{"compound": "hydroxylated α-cristobalite SiO2(101) (single silanols, 4.9 OH/nm²)", "system": "band of the scissor of CH2 bonded to C and N (mixed with the scissor of CH2 bonded to two C; 3 modes per cell) at the reacting site after the step O-H* + SiMe3(NC4H8) → O-SiMe2(NC4H8)* + CH4, computational cell 1.6 nm² in area", "method": "PBEsol", "remark": "such values missed their lab check in r2SCAN+rVV10; the product may have lower forms", "harmonic wavenumber (intensity-weighted mean) [cm-1]": 1425}